r²SCAN predicts that the (311) surface of MoGa2 (Fddd) has a surface energy of 1.57 J/m².